We ran DFT (PBEsol) on a (110)-oriented surface of Ag8Ni [I4/mmm, no. 139] (slab thickness = 18.0 Å) and found that its work function φ is 4.47 eV.

When CuHf3 [P4/mmm, no. 123] is calculated with r2SCAN+rVV10, the D(E) averaged from about 0.4 eV below to about 0.4 eV above EF is 0.863 states/eV per atom.

When Ta2VRu5 [Pbam] is calculated with PET-OMat-S (machine-learned potential), the average volume per atom is 14.9 Å³/atom.

We ran vdW-DF-cx+SOC on the Cd_Pt defect in CuAu-type PtNi (x_Cd = 6.25%) (remark: doubtful) and found that its total magnetization of the cell is 11.16 μB and its maximum local spin moment is 0.493 μB.

We ran hybrid DFT (HSE06) on a neutral H interstitial in BaRh2Si9 [P-1] (48-atom cell) and found that its theoretical largest gap near EF is 0.245 eV and its theoretical E_gap (HOMO-LUMO) is 0.000 eV.

When a (001)-oriented surface of Zn2Au2Ti [Cmcm, no. 63] (slab thickness = 6.5 Å) is calculated with rev-vdW-DF2 (remark: doubtful: it includes the strain energy of another functional's geometry), the surface energy σ is 1.40 J m-2.

When Mg2Zn2CdO5 [Imm2] is calculated with r2SCAN+D4 (remark: doubtful: it includes the strain energy of another functional's geometry), the formation energy from the elements is -2.09 eV/atom.

We ran MACE-MPA-0 (machine-learned potential) on a (010)-oriented surface of V2Sc2O7 [C2/m, no. 12] (slab thickness = 8.9 Å) and found that its surface energy σ is 1.15 J m-2.

We ran r2SCAN+D3(BJ)-ATM on Zr3S2Te4 [P3m1, no. 156] and found that its formation energy from the elements is -1.32 eV/atom.

When Cd3Zn3Ru [C2/m, no. 12] is calculated with SCAN+rVV10 (remark: doubtful: it includes the strain energy of another functional's geometry), the ΔH_mix relative to RuZn6 (Fm-3m) and RuCd6 (Fm-3m) is 85.11 meV per atom.

When the Si_P defect in GaB4P4Sb [I-4, no. 82] (1-in-16 replacement) is calculated with AM05 (remark: doubtful: it includes the strain energy of another functional's geometry), the ΔE_sub is 1.57 eV.

When a (100)-oriented film of Bi2CsF7 (around 7 Å in thickness, indices relative to the ordered structure's axes, outermost F exchanged for Cl) is calculated with DFT (r2SCAN), the ionization energy is 7.49 eV.

We ran hybrid DFT (HSE06) on a (0001)-oriented surface of Zn2PdMg4 [R-3m, no. 166] (slab thickness = 21.6 Å) and found that its theoretical energy band gap is 0.00 eV.

When CdCa2SbBr3 [P4/mmm, no. 123] is calculated with mBEEF (remark: doubtful: the cell and its end members may not have kept one structure), the ΔH_mix relative to Ca3SbBr3 (Pm-3m) and Cd3SbBr3 (Pm-3m) is -30.38 meV per atom.

We ran DFT-LDA on a neutral Ba vacancy in BaZnIn6 [P4/mmm] (32-atom cell) and found that its D(E) averaged from about 0.4 eV below to about 0.4 eV above EF is 0.324 states/eV per atom.

When Al substituting for Zn in SrAgZnSi2 [I-4m2] (1 in 5) is calculated with DFT (r2SCAN), the D(E) averaged from about 0.4 eV below to about 0.4 eV above EF is 0.206 states/eV per atom.

We ran r2SCAN+SOC on MoHf10Ge5 [Amm2, no. 38] (large pair separation) and found that its D(E) averaged from about 0.4 eV below to about 0.4 eV above EF is 0.635 states/eV per atom.

We ran DFT-LDA on Al3IrTa2 [P63/mmc, no. 194] and found that its D(E) averaged from about 0.4 eV below to about 0.4 eV above EF is 0.546 states/eV per atom.

When Co3PdNi2 [P3m1] is calculated with DFT (PBEsol), the bulk modulus K is 227 GPa.

When a (010)-oriented surface of Al2AgSrSi [Imm2, no. 44] (slab thickness = 4.4 Å) is calculated with DFT (PBEsol), the surface energy σ is 0.98 J m-2.

When Co6TiTa [Cmmm, no. 65] is calculated with DFT (PBEsol), the theoretical energy band gap is 0.00 eV.

When a (001)-oriented film of InAgAu (around 9 Å in thickness) is calculated with DFT (PBEsol), the D(E) averaged from about 0.2 eV below to about 0.2 eV above EF is 0.300 states/eV per atom.

In experiments on SrS (Fm-3m), a = 6.019 Å. When rock-salt strontium sulfide is calculated with DFT (r2SCAN), the lattice constant a is 6.043 Å.

We ran DFT (r2SCAN) on a (100)-oriented surface of FeTlS2 [C2/m, no. 12] (slab thickness = 5.0 Å) and found that its work function φ is 4.31 eV.